First-principles data

Ca2CuO4 [I4/mmm], on the lattice of Sr2CuO4 by HSE06 => density of states within about 0.2 eV of the Fermi level 0.100 states/eV per atom
zinc nickel antimonide (ZnNiSb) [F-43m, no. 216] by r2SCAN => volume 17.0 Å³/atom
magnesium cadmium zinc selenide (MgCd2ZnSe4) [Cm, no. 8] by PBEsol => hole mass (harmonic mean over directions) 0.281 m_e, shear modulus (Hill average) 16.85 GPa, Young's modulus (Hill average) 45.68 GPa, highest zone-centre vibration of the computed cell 286.9 cm⁻¹, energy of mixing from Cd3ZnSe4 and Mg3ZnSe4 in the Cm structure 3.280 meV/atom, Poisson's ratio (Hill average) 0.355
Hf2TiSe3Te3 [P3m1, no. 156], at 1 GPa by r2SCAN+D3(BJ) => volume 26.0 Å³/atom